Calculated properties

Compound; Symmetry; Functional; Result
Tc₂CrNaO₆; Cm, #8; HSE06; "theoretical minimum direct energy gap 2.90 eV; ρ 4.51 g cm⁻³"
YCuAs2; P21/m; HSE06; theoretical E_gap 0.0 eV
ordered Cs₀.₅Li₁.₅Te; P4/nmm, #129; G0W0 with spin-orbit coupling; theoretical E_gap 3.7 eV
NbZrF₈; Cmmm, #65; r²SCAN; V/N 14 Å3/atom